Simulation summary

| crystal | system | functional | remark | log₁₀ of the reaction probability per gas-surface collision at 300 °C, without blocking by the layer |
|---|---|---|---|---|
| HCOOH(ads) → COOH(ads) + H(ads) on Mo(110) at a (CH3)3CN precoverage of 1.7 nm⁻² | supercell area of 1.75 nm² | harmonic transition-state theory on r2SCAN+rVV10//rev-vdW-DF2 | the same calculation in rev-vdW-DF2 missed its lab check on clean surfaces' barriers; any barrier to entering the layer is left out | 0.0 |
| the reaction Rh(acac)(CO)2* → Rh(CH3C(O)CHC(CH2)O)(CO)2* + H* on Rh(111) precovered with 5.1 C2H5 per nm² | 1.57 nm² cell, acac: acetylacetonate | harmonic transition-state theory on RPBE//rev-vdW-DF2 | the barrier may be too high, as the path starts above the reactants' lowest state; may be too fast, as any rise to the separated fragments isn't counted | -46.4 |
| reaction IrCp(CO)2* → IrCp(CO)* + CO* on Ir(211) precovered with 7.7 O per nm² | supercell area of 1.82 nm² | harmonic transition-state theory on r2SCAN+rVV10//rev-vdW-DF2 | the same calculation in rev-vdW-DF2 missed its lab check on clean surfaces' barriers; may be too fast, as any rise to the separated fragments isn't counted | 0.0 |
| reaction O2* → 2 O* on Ru(10-15) precovered with 0.6 cymene per nm² | 1.69 nm² cell, cymene: p-cymene | harmonic transition-state theory on rev-vdW-DF2 | this method missed its lab check on clean surfaces' barriers; the search may have missed a lower arrangement of the layer; any barrier to entering the layer is left out | 0.0 |